the reaction Rh(acac)2* + O* → Rh(CH3C(O)CHC(CH2)O)(acac)* + OH* on Rh(211), acac: acetylacetonate by harmonic transition-state theory on optB88-vdW//rev-vdW-DF2 (remark: the same calculation in rev-vdW-DF2 missed its lab check on barriers; the barrier may be too low, as DFT didn't follow the whole path) → lg(kf/s⁻¹) at 200 °C, site-normalised, unit coverages 0.3, lg(kf/s⁻¹) at 300 °C, site-normalised, unit coverages 2.4, lg(kf/s⁻¹) at 400 °C, site-normalised, unit coverages 3.8, log10 of the reverse reaction rate per site in s⁻¹ at unit coverages and 300 °C -1.4
amorphous MoO₃, OH coverage 4.1 nm⁻² (native MoOx model), reaction EtOH → OEt* + H* (by O-H scission; EtOH = ethanol), 1.46 nm² supercell by ωB97M-V//r2SCAN+rVV10 (remark: not checked against measurements; one patch of a glass that a learned potential made) → ΔEr for forming the adsorbed products from the non-interacting reactants -0.79 eV
step Mo(OH)* + H* ⟶ H₂O* + Mo* on the Mo(111) slab by optB88-vdW//rev-vdW-DF2 (remark: this method puts whole depositions too far uphill) → reaction energy E_rxn, non-interacting separate adsorbates 1.43 eV
vacant N site near the interface of Si₃N₄ on both polar faces of Al₀.₂₅Ga₀.₇₅N, depth 5.3 Å in a-Si₃N₄ from interface 2 with the N face (0001̄) of Al₀.₂₅Ga₀.₇₅N, site with 3 Si neighbours by r2SCAN (remark: one site in one model; shallow levels aren't counted; includes a wider rearrangement of the stack) → preferred charge state in the p-type limit (Fermi level at the Al₀.₂₅Ga₀.₇₅N VBM) 3 e, thermodynamically stable charge state at EF = E_CBM in Al₀.₂₅Ga₀.₇₅N 1 e